Computed values

Formula  Symmetry  Case  Functional  CQ(³⁵Cl) [MHz]  Local spin population from Voronoi analysis [electrons]
alpha-Al2O3  R-3c  Cl on O's site next to Ga on Al's site, charge +2, spin 1/2, about C1 symmetry, nucleus: Cl with 3 Al at 2.14 to 2.27 Å and 1 Ga at 2.33 Å, part of the defect, 2.76 Å from the atom with the most spin  r2SCAN on HSE06 geometries  13.6  0.006